Simulation summary

Q: What does r²SCAN on r²SCAN+rVV10 geometries give for a C atom (in C2H6N; bonded to 3 H and N; one of 2 alike) of reacted Ta(NMe2)5 (split into C8H24N4Ta (on O) and C2H6N (on Si)) on surface of dried amorphous SiO2, with exposed Si atoms under strain and 1.4 free OH per square nanometre (adsorbate coverage of 0.69 per nm²) (remark: one small patch, and a learned potential made the glass; the surface is metastable, as it has a lower form; other products may be lower)?
A: The Bader charge on C in the ground state is 0.42 e, the final-state Bader charge of C, including the core-hole charge is -0.75 e, the gain in QTAIM electron population of the adsorbate due to the core hole (exaggerates the charge transfer) is 0.09 and the range of initial-state C 1s core-level shifts among like atoms (max − min) is 0.13 eV.

Task: estimate the r²SCAN on r²SCAN+rVV10 geometries result for a C atom (bonded to 2 H and 2 C; C-C 1.48 to 1.52 Å) of intact adsorbed butanal on Al2O3 (amorphous, 7.2 surface OH per nm²) (adsorbate coverage of 0.90 per nm²) (remark: one small patch, and a learned potential made the glass; the surface is metastable, as it has a lower form; less sure, as electrons probably drifted into a level that the hole pulls down).
Answer: final-state Bader charge of C, including the core-hole charge -1.11 e and gain in QTAIM electron population of the adsorbate due to the core hole (exaggerates the charge transfer) 0.14

Task: estimate the r²SCAN on r²SCAN+rVV10 geometries result for a C atom (bonded to 3 H and N; C-N 1.48 Å; one of 4 alike) of gaseous tris(dimethylamido)aluminium dimer ([Al(NMe2)3]2) (gas phase, single molecule).
Answer: Bader charge on C in the ground state 0.28 e, final-state Bader charge of C, including the core-hole charge -0.78 e and range of initial-state C 1s core-level shifts among like atoms (max − min) 0.13 eV

Task: estimate the r²SCAN on r²SCAN+rVV10 geometries result for a C atom (bonded to 2 H, N and C; one of 8 alike) of gaseous tetrakis(diethylamido)zirconium (Zr(NEt2)4) (gas phase, single molecule).
Answer: Bader charge on C in the ground state 0.42 e, final-state Bader charge of C, including the core-hole charge -0.72 e and range of initial-state C 1s core-level shifts among like atoms (max − min) 0.45 eV

Task: estimate the r²SCAN on r²SCAN+rVV10 geometries result for a C atom (bonded to 3 H and C; one of 3 alike) of gaseous triethoxyarsine (As(OEt)3) (isolated molecule).
Answer: Bader charge on C in the ground state 0.05 e, final-state Bader charge of C, including the core-hole charge -1.15 e and range of initial-state C 1s core-level shifts among like atoms (max − min) 0.32 eV

Q: What does r²SCAN on r²SCAN+rVV10 geometries give for a C atom (in C2H5Ga; bonded to 3 H and C) of reacted GaEt3 (split into C2H5Ga (on Al and Ru) and 2 × C2H5 (on Ru)) on bare RuAl (110) substrate (adsorbate coverage of 1.00 per nm²) (remark: other products may be lower)?
A: The Bader charge on C in the ground state is 0.03 e.

Task: estimate the r²SCAN on r²SCAN+rVV10 geometries result for a C atom (bonded to 3 H and N; one of 8 alike) of intact adsorbed Zr(NMe2)4 on clean Si(100)-p(2×2) with buckled dimers (adsorbate coverage of 0.85 per nm²).
Answer: Bader charge on C in the ground state 0.39 e, final-state Bader charge of C, including the core-hole charge -0.78 e, gain in QTAIM electron population of the adsorbate due to the core hole (exaggerates the charge transfer) 0.30 and range of initial-state C 1s core-level shifts among like atoms (max − min) 0.52 eV

Task: estimate the r²SCAN on r²SCAN+rVV10 geometries result for a C atom (bonded to 3 H and C; one of 4 alike) of gaseous bis(acetylacetonato)palladium (Pd(acac)2) (gas phase, single molecule).
Answer: Bader charge on C in the ground state -0.05 e and final-state Bader charge of C, including the core-hole charge -1.12 e

Task: estimate the r2SCAN result for the Cl–H complex (Cl_C–H_i) in 4H-silicon carbide (4H polytype, +2 charge state, C site with 4 Si neighbors at 1.89 Å).
Answer: q_Bader(C) averaged over 3 atoms 3.6 Å from the defect center -2.70 e, q_Bader(C) averaged over 4 atoms 3.7 Å from the defect center -2.73 e, Bader atomic charge at a single Si site (distance to defect centre: 4.3 Å) 2.73 e and Bader atomic charge at a single C site (distance to defect centre: 4.8 Å) -2.73 e

Task: estimate the r²SCAN on r²SCAN+rVV10 geometries result for a C atom (bonded to 3 H and C; one of 3 alike) of intact adsorbed tBuCOOH on clean Cu(111) (adsorbate coverage of 1.14 per nm²).
Answer: Bader charge on C in the ground state -0.04 e and range of initial-state C 1s core-level shifts among like atoms (max − min) 0.23 eV

Task: estimate the r²SCAN on r²SCAN+rVV10 geometries result for a C atom (bonded to H and 2 C; one of 3 alike) of intact adsorbed MgCp2 on hydroxylated monoclinic HfO2(-111), with 2.3 terminal OH and 2.3 bridging OH per nm² (coverage 0.76 per nm²) (remark: partly dissociated, with a bond stretched by over 18%).
Answer: Bader charge on C in the ground state -0.04 e, final-state Bader charge of C, including the core-hole charge -1.24 e, gain in QTAIM electron population of the adsorbate due to the core hole (exaggerates the charge transfer) 0.16 and range of initial-state C 1s core-level shifts among like atoms (max − min) 0.13 eV

Q: What does r²SCAN on r²SCAN+rVV10 geometries give for a C atom (in CH3; bonded to 3 H, and to O of the surface) of reacted AlMe2Cl (split into CH3AlCl (on O) and CH3 (on O)) on bare, unpassivated amorphous InGaZnO4 (adsorbate coverage of 0.86 per nm²) (remark: one small patch, and a learned potential made the glass; other products may be lower)?
A: The Bader charge on C in the ground state is 0.45 e, the final-state Bader charge of C, including the core-hole charge is -0.57 e and the gain in QTAIM electron population of the adsorbate due to the core hole (exaggerates the charge transfer) is 0.60.

Q: What does r²SCAN on r²SCAN+rVV10 geometries give for a C atom (in C2F3O2; bonded to 3 F and C) of reacted CF3COOH (split into C2F3O2 (on Zr) and H (on O)) on monoclinic ZrO2(-111) hydroxylated to 4.5 bridged OH groups/nm² (adsorbate coverage of 0.75 per nm²) (remark: other products may be lower)?
A: The Bader charge on C in the ground state is 1.82 e.

Q: What does r²SCAN on r²SCAN+rVV10 geometries give for a C atom (bonded to 2 H, O and C) of intact adsorbed EtOH on clean W(110) (adsorbate coverage of 0.88 per nm²)?
A: The Bader charge on C in the ground state is 0.47 e, the final-state Bader charge of C, including the core-hole charge is -0.64 e and the gain in QTAIM electron population of the adsorbate due to the core hole (exaggerates the charge transfer) is 0.44.

Task: estimate the r²SCAN on r²SCAN+rVV10 geometries result for a C atom (in C3H9Si; bonded to 3 H and Si, and to La of the surface) of the adsorbed product of the step SiMe3(NMe2) → SiMe3* + NMe2* on bare hexagonal La2O3(0001) (coverage 0.83 per nm²) (remark: the product may have lower forms; a little less sure, as it converged slowly).
Answer: final-state Bader charge of C, including the core-hole charge -1.44 e and gain in QTAIM electron population of the adsorbate due to the core hole (exaggerates the charge transfer) 0.14

Q: What does r²SCAN on r²SCAN+rVV10 geometries give for a C atom (in C2H5S; bonded to 2 H, C and S) of reacted EtSH (split into C2H5S (on Co) and H (on Co)) on clean Co(0001) (adsorbate coverage of 1.19 per nm²) (remark: other products may be lower)?
A: The Bader charge on C in the ground state is -0.04 e, the final-state Bader charge of C, including the core-hole charge is -1.04 e and the gain in QTAIM electron population of the adsorbate due to the core hole (exaggerates the charge transfer) is 0.70.

Q: What does r²SCAN on r²SCAN+rVV10 geometries give for a C atom (bonded to H, 2 C and Co; one of 5 alike) of intact adsorbed CoCp2 on clean Ir(111) (adsorbate coverage of 0.98 per nm²) (remark: partly dissociated, with a bond stretched by over 18%)?
A: The Bader charge on C in the ground state is -0.11 e, the final-state Bader charge of C, including the core-hole charge is -1.21 e, the gain in QTAIM electron population of the adsorbate due to the core hole (exaggerates the charge transfer) is 0.91 and the range of initial-state C 1s core-level shifts among like atoms (max − min) is 0.39 eV.

Task: estimate the r²SCAN on r²SCAN+rVV10 geometries result for a C atom (in C3H9Si; bonded to 3 H and Si; one of 3 alike) of reacted SiHMe3 (split into C3H9Si (on O) and H (on Ru)) on Ru(0001), with a quarter layer of O in hcp hollows (2×2) (coverage 0.99 per nm²) (remark: other products may be lower; the hole is probably overscreened in this small cell).
Answer: final-state Bader charge of C, including the core-hole charge -1.42 e and gain in QTAIM electron population of the adsorbate due to the core hole (exaggerates the charge transfer) 0.23

Q: What does r²SCAN on r²SCAN+rVV10 geometries give for a C atom (bonded to H, N and 2 C; one of 4 alike) of gaseous bis(N,N'-diisopropylacetamidinato)magnesium (Mg(iPr-amd)2) (isolated molecule)?
A: The Bader charge on C in the ground state is 0.45 e and the final-state Bader charge of C, including the core-hole charge is -0.70 e.

Q: What does r²SCAN on r²SCAN+rVV10 geometries give for a C atom (bonded to 3 H and C; one of 4 alike) of gaseous tetrakis(ethylmethylamido)hafnium (Hf(NEtMe)4) (gas phase, single molecule)?
A: The Bader charge on C in the ground state is 0.07 e, the final-state Bader charge of C, including the core-hole charge is -1.09 e and the range of initial-state C 1s core-level shifts among like atoms (max − min) is 0.05 eV.

Q: What does r2SCAN give for an additional C atom in a-W2N (in one cell, at the most stable site, with nearby atoms W 2.04, W 2.10, W 2.21, W 2.30, W 2.30, W 2.37 Å away) (remark: a learned potential made the glass)?
A: The C Bader charge is -1.52 e, the approximate partial molar volume of carbon (per atom) is 4.5 Å3 and the maximum atomic displacement in the host (occurring for N) is 1.19 Å.

Q: What does r²SCAN on r²SCAN+rVV10 geometries give for a C atom (bonded to 3 H and N; one of 6 alike) of intact adsorbed HfCp(NMe2)3 on clean (001)-oriented C54 TiSi2 surface (adsorbate coverage of 0.64 per nm²) (remark: the thin slab distorts; the surface is metastable, as it has a lower form; partly dissociated, with a bond stretched by over 18%; the hole is probably overscreened in this small cell; a charge-transfer final state, so the main line may lie higher)?
A: The final-state Bader charge of C, including the core-hole charge is -0.77 e and the gain in QTAIM electron population of the adsorbate due to the core hole (exaggerates the charge transfer) is 0.63.

Task: estimate the r2SCAN result for C on N's site next to interstitial O in β-Si3N4 (P63/m) (charge -1, on the N site with 3 Si at 1.73 to 1.74 Å, atom: C with 1 O at 1.49 Å and 3 Si at 1.84 Å, part of the defect).
Answer: ground-state Bader charge of C -1.68 e

Task: estimate the r²SCAN on r²SCAN+rVV10 geometries result for a C atom (bonded to H, 2 C and La; C-C 1.41 Å, C-La 2.85 Å; one of 6 alike) of gaseous tris(isopropylcyclopentadienyl)lanthanum (La(iPrCp)3) (isolated molecule).
Answer: Bader charge on C in the ground state -0.12 e, final-state Bader charge of C, including the core-hole charge -1.26 e and range of initial-state C 1s core-level shifts among like atoms (max − min) 0.09 eV